First-principles data

We ran r²SCAN+U on Cu1 Fe1 O5 Sr1 Y1 (101) in P4mm, tetragonal (remark: may be polar) and found that its specific surface energy is 1.10 J m-2.
We ran r2SCAN on C2 Re3 W1 (10-13) in P-6m2, hexagonal and found that its specific surface energy is 3.90 J m-2.
We ran r2SCAN on Fe2 Li2 O9 Ru2 (110) in Pbcn, orthorhombic and found that its specific surface energy is 1.07 J m-2.
We ran r²SCAN+U on Al3 Cr1 O6 (0001) in R32, rhombohedral and found that its specific surface energy is 1.73 J m-2.
When the (130) surface of ErCoO3 in Pnma (no spin) is calculated with r²SCAN+rVV10 (remark: may be polar), the specific surface energy is 2.28 J m-2.
When 1T-VSe₂ (0001) is calculated with r²SCAN+D4, the specific surface energy is 0.16 J m-2.
We ran r²SCAN+rVV10 on Bi4 Cd1 In2 Sn1 (112) in I-42m, tetragonal and found that its specific surface energy is 0.52 J m-2.
When Au1 Dy1 Pt1 (021) in Cmcm, orthorhombic is calculated with r2SCAN, the specific surface energy is 1.29 J m-2.